Computed values

| crystal | symmetry | method | E_form [eV per atom] |
|---|---|---|---|
| orthorhombic W-Mo compound WMo | Ama2 | PBEsol | 0.09 |
| trigonal HfMo₂CN₂ | P3m1 | LAK | -0.56 |